First-principles data

Within DFT (r2SCAN), an O atom (bonded to 2 In and 1 Zn; 3.71 Å from the defect) at an O vacancy holding one H (charge -1; as H on metal; the missing O was bonded to 3 In and 1 Zn; nearest metals Zn at 1.8 Å, In at 2.2 Å, In at 2.7 Å, In at 2.8 Å and In at 3.4 Å) in amorphous oxide with a metal composition of In:Ga:Zn = 2:1:1 (remark: not checked against measurements; a learned potential made the glass; it may ionize in a larger cell; metals trap two of the electrons, and in HSE06 such forms are almost never as stable as charge +1; without the cell's charged background, about 0.2 eV higher per unit of positive charge; with the core hole its sign may differ) is found to have an initial-state O 1s binding-energy shift (relative to its element's mean in the defect-free film) of -0.02 eV and an initial-state O 1s binding-energy shift (relative to the same atom without the defect) of 0.24 eV.
An O atom (bonded to 2 In, 1 Ga and 1 Zn; 3.62 Å from the defect) at an O vacancy holding one H (charge +1; as H on metal; the missing O was bonded to 3 In; nearest metals In at 2.1 Å, In at 2.1 Å, In at 2.2 Å, Zn at 2.9 Å and Ga at 3.4 Å) in amorphous InGaZnO4 (cooled at 3 K/ps) was studied in DFT (r2SCAN) (remark: not checked against measurements; a learned potential made the glass; without the cell's charged background, about 0.2 eV higher per unit of positive charge; with the core hole its sign may differ), where its initial-state O 1s binding-energy shift (relative to its element's mean in the defect-free film) equals 0.34 eV and its initial-state O 1s binding-energy shift (relative to the same atom without the defect) equals 0.17 eV.